| Crystal | Symmetry | Functional | Remark | Result | measured |
|---|---|---|---|---|---|
| AgZnF₃ | Pm3̄m | r²SCAN | - | lattice constant a 3.991 Å; density 6.016 g/cm³; mean distance to the nearest neighbour 2.161 Å | a = 3.98 Å (cubic perovskite) |
| Y₂S₂Te | I4/mmm | PET-OMAD-S (machine-learned potential) | without LO-TO splitting | top optical phonon 331 cm⁻¹ | - |